Crystal; Symmetry; Case; Method; Remark; Substitution energy [eV]
In5Al3PSb7; Pm; Sn substituting for Sb (site 4 of 7), 1 in 14; DFT-HSE06; doubtful: it includes the strain energy of another functional's geometry; 1.2
HfNiRuSc; No. 216; Mn replacing Ru, 1 in 8; DFT-PBEsol; -; 1.2
TiV3; No. 225; Mg replacing Ti, 1 in 8; DFT-PBEsol; -; 1.2
rhombohedral AlLaO3; No. 167; As replacing O, 1 in 24; DFT-PBEsol; -; 10.3
As2Cs3Li3; No. 166; S replacing As, 1 in 8; DFT-PBEsol; doubtful; -1.1
NiO2; -; S replacing O in a sheet, 1 in 24; DFT-r2SCAN; -; 1.2
Zr2Pt2Se7Te; P3m1; Sc substituting for Zr (site 1 of 2), 1 in 6; OFR2; doubtful: it includes the strain energy of another functional's geometry; -0.2
NbNi2Al5; C2/m; Co substituting for Ni, 1 in 8; BEEF-vdW; -; 0.1
Co3Hf2NiSi4; No. 115; Mo replacing Hf, 1 in 8; DFT-r2SCAN; doubtful: it includes the strain energy of another functional's geometry; 2.5
MgSnZn; No. 36; Li replacing Zn, 1 in 8; DFT-r2SCAN; -; -0.5
YScIn2N4; P2/m; Ti substituting for Sc, 1 in 4; MACE-MPA-0 (machine-learned potential); -; 1.0
Al3In3NP5; No. 156; Fe replacing Al (site 1 of 3), 1 in 9; PET-OMat-S (machine-learned potential); -; 2.2
Ag8Ca3; No. 229; Pd replacing Ag (6-fold site), 1 in 32; PET-MAD-S 1.6 (machine-learned potential); -; -0.5
PdAu2Sn3; R-3c; Ag substituting for Pd, 1 in 4; DFT-PBEsol; -; 1.0
Al3Ga2P3Sb2; No. 8; Zn replacing Ga (site 1 of 2), 1 in 6; MS2; doubtful: it includes the strain energy of another functional's geometry; 0.6
Co12P7Zr2; No. 174; Nb replacing Zr (18-fold site), 1 in 4; DFT-r2SCAN; -; 1.4
TiAl3-type Pd3In; I4/mmm; Pb substituting for Pd (site 2 of 2), 1 in 24; r²SCAN+SOC; doubtful: it includes the strain energy of another functional's geometry; 1.2
CsCl-type CoSi; Pm-3m; V substituting for Co, 1 in 16; PET-OMat-S (machine-learned potential); -; 0.2
A15 IrTi3; -; Li replacing Ti, 1 in 24; DFT-PBEsol; -; 1.4
BiO2; No. 52; As replacing Bi (site 1 of 2), 1 in 16; SCAN+rVV10; doubtful: it includes the strain energy of another functional's geometry; 0.2
RuIr2Cu2Al4; C2; Co substituting for Ru, 1 in 4; DFT-HSE06; doubtful: the cell isn't fully relaxed; -0.5
chalcopyrite Sb2SnZn; -; Ag replacing Sn, 1 in 8; DFT-PBEsol; -; 1.1
CdS4Te2Zn5; No. 156; As replacing S (site 4 of 4), 1 in 16; DFT-PBEsol; -; 2.1
Al4As3P; No. 115; Cd replacing Al (next to 4 As), 1 in 16; SevenNet-l3i5 (machine-learned potential); -; 0.9